Task: estimate the r2SCAN result for an O atom (bonded to 2 Ga and 1 Zn; to 2 Ga and 2 Zn without the defect; 2.22 Å from the defect) at an O vacancy (charge +2; the missing O was bonded to 1 In, 1 Ga and 1 Zn; nearest metals Ga at 2.1 Å, Zn at 2.1 Å, In at 2.5 Å, Ga at 3.0 Å and Zn at 3.4 Å) in amorphous-phase InGaZnO4 (remark: not checked against measurements; a learned potential made the glass; without the cell's charged background, about 0.2 eV higher per unit of positive charge; with the core hole its sign may differ).
Answer: initial-state O 1s core-level binding energy shift relative to the O average in the defect-free film 0.39 eV and O 1s binding energy shift without final-state effects, relative to the same atom in the absence of the defect 0.67 eV